Simulation summary

PBE0@PBE run on zirconium oxide (ZrO₂) [Pnma], (0 1 0) surface, film thickness 3.4 Å finished: CBM depth below vacuum = 1.7 eV; vs observed: ZrO2 (phase not stated): electron affinity 2.5 eV
DFT-LDA run on HgZnSeTe [R3m], (11-20) surface, 6.4 Å film finished: CBM depth below vacuum = 4.3 eV
GGA-PBE run on δ′-Ti₂N(0 0 1) surface, film thickness 8.9 Å finished: work function = 3.5 eV
GGA-PBEsol run on TiTaNbC3 [Imm2], (010) surface, 4.4 Å film finished: surface energy per unit area = 2.0 J/m2